DFT results

* O vacancy with 2 added H atoms near the amorphous SiO<sub>2</sub>/amorphous InGaZnO<sub>4</sub> interface, 6.4 angstroms inside the InGaZnO<sub>4</sub> (amorphous) from interface 1: r2SCAN (remark: one site in one model; one charge is only metastable; the passivant doesn't stay bonded at the defect; includes a wider rearrangement of the stack; an unsure charge correction; its depth differs with its charge; the same calculation in HSE06 missed its lab check) (+4/+3) charge transition level above the VBM of amorphous InGaZnO<sub>4</sub> 3.12 eV